Computed values

1. phase A (Mg$_7$Si$_2$O$_8$(OH)$_6$): DFT-r2SCAN H–O nearest-neighbor distance 0.97 angstrom, Si–O nearest-neighbor distance 1.62 angstrom, Mg–O nearest-neighbor distance 2.00 angstrom
2. tetragonal Ag1 Ti1 Zn6 [P4/mmm]: DFT-r2SCAN Ti–Zn nearest-neighbor distance 2.69 angstrom, nearest-neighbour Zn–Zn distance 2.69 angstrom, Ag–Zn nearest-neighbor distance 2.70 angstrom